Calculated properties

Crystal; Symmetry; System; Method; Remark; Result
Ti4Nb4Mo7Pb; Cmmm, orthorhombic; intermediate pair configuration; r2SCAN meta-GGA; -; shortest Pb–Pb distance 4.523 Å
(100) AlB2P2As surface; I-4m2, tetragonal; 3.4-Å-thick slab; PBEsol+D3(BJ); doubtful: it includes the strain energy of another functional's geometry; γ_surf 1.16 J m⁻²